First-principles data

1. Mo3SSe7W, two-dimensional crystal, biaxial in-plane strain ε = +2%: DFT-PBE (remark: doubtful) hole effective mass (harmonic mean over directions) 2.744 m0
2. CaLaScO4 (space group I4mm): DFT-r2SCAN (remark: doubtful) hole effective mass (harmonic mean over directions) 1.345 m0
3. LuO7Si2Y (space group C2/m), -1.5% equibiaxial strain in (100), other strain components zero: r2SCAN+rVV10 hole effective mass (harmonic mean over directions) 2.785 m0
4. NaTaN2 (space group R-3m): LDA+U (remark: doubtful) hole effective mass (harmonic mean over directions) 0.309 m0
5. ordered In0.5Al1.5O3 (space group R3), +0.8% equibiaxial strain in (0001): DFT-PBEsol (remark: doubtful) hole effective mass (harmonic mean over directions) 3.464 m0
6. HfO8Si2Zr (space group Imm2): DFT-r2SCAN hole effective mass (harmonic mean over directions) 1.755 m0
7. In3AlP4 (space group P-43m), -2.4% biaxial strain in the (001) plane: DFT-PBE hole effective mass (harmonic mean over directions) 0.215 m0, elastic strain energy 9.019 meV/atom, average of the two in-plane principal stresses (tension taken as positive) -2.444 GPa
8. AlInNa2O12Si4 (space group C2), +1.2% equibiaxial strain in (001): DFT-PBE hole effective mass (harmonic mean over directions) 3.143 m0, elastic strain energy 1.561 meV/atom, average of the two in-plane principal stresses (tension taken as positive) 2.107 GPa